Calculated properties

crystal & system & method & remark & result \\
\hline
amorphous ternary oxide containing indium and gallium in a mole ratio of 1 to 2 & O atom (of those within 4 Å) whose 1s level changes most at interstitial H (charge -1) & r2SCAN ΔSCF & not checked against measurements; a learned potential made the glass; some sites include a lasting rearrangement of the glass; most sites probably have a lower form & scatter (1σ) of the core-level O 1s binding-energy shift (over 32 sites) 0.52 eV \\
amorphous In-Ga oxide (In:Ga = 3:1) & hydroxyl's O at interstitial H (charge +1) & HSE06 ΔSCF on r2SCAN geometries & a learned potential made the glass; some sites aren't minima in HSE06; some sites include a lasting rearrangement of the glass & scatter (1σ) of the core-level O 1s binding-energy shift (over 33 sites) 0.39 eV \\
amorphous InGaZnO_x (In/Ga/Zn molar ratio 1/4/1) & O atom (of those within 4 Å) whose 1s level changes most at an O vacancy holding one H (charge -1; with two electrons trapped on metals) & r2SCAN ΔSCF & not checked against measurements; a learned potential made the glass; some sites may ionize in a larger cell; some sites include a lasting rearrangement of the glass; most sites are probably less stable than at charge +1 & scatter (1σ) of the core-level O 1s binding-energy shift (over 26 sites) 0.51 eV \\
amorphous ternary oxide containing indium and zinc in a mole ratio of 5 to 1 & hydroxyl's O at interstitial H (charge +1) & r2SCAN ΔSCF & a learned potential made the glass; some sites include a lasting rearrangement of the glass & scatter (1σ) of the core-level O 1s binding-energy shift (over 28 sites) 0.32 eV \\
a-InGaZnO$_4$ (cooling rate 270 K/ps) & hydroxyl's O at interstitial H (charge -1; with two electrons trapped on metals) & HSE06 ΔSCF on r2SCAN geometries & a learned potential made the glass; some sites may ionize in a larger cell; some sites aren't minima in HSE06; most sites include a lasting rearrangement of the glass; most sites are probably less stable than at charge +1 & scatter (1σ) of the core-level O 1s binding-energy shift (over 34 sites) 0.54 eV \\